Simulation summary

With DFT (r2SCAN), we obtain for the (1 1 0) surface plane of tetragonal HfV₂WN₂ (P4mm, tetragonal) (6.5 Å thick film) a D(E) averaged from about 0.2 eV below to about 0.2 eV above EF of 0.619 states/eV per atom.